DFT results

DFT (r2SCAN) predicts that rubidium barium oxide (RbBa<sub>3</sub>O<sub>2</sub>) in Cmcm has a width of the transparency window above the lowest plasmon of 1.72 eV, a hyperbolic bandwidth of 0.00 eV, a C* of 81, a L* of 61, a CIELAB a* of 14 and a b* component in CIE L*a*b* color space of 80. r²SCAN+rVV10 predicts that bismuth scandium selenide (BiScSe<sub>2</sub>) in R-3m has a width of the transparency window above the lowest plasmon of 0.00 eV, a hyperbolic bandwidth of 0.97 eV, a C* of 8, a L* of 68, a CIELAB a* of 3 and a b* component in CIE L*a*b* color space of -7. DFT (r2SCAN) gives ordered K<sub>0.25</sub>Na<sub>0.75</sub>Si<sub>2</sub> in P6/mmm a width of the transparency window above the lowest plasmon of 0.00 eV, a hyperbolic bandwidth of 0.76 eV, a C* of 27, a L* of 47, a CIELAB a* of 27 and a b* component in CIE L*a*b* color space of -5. DFT (r2SCAN) predicts that Cs2LiCu5Se6 in Pmn21 has a width of the transparency window above the lowest plasmon of 0.00 eV, a hyperbolic bandwidth of 0.00 eV, a C* of 27, a L* of 34, a CIELAB a* of 26 and a b* component in CIE L*a*b* color space of -8.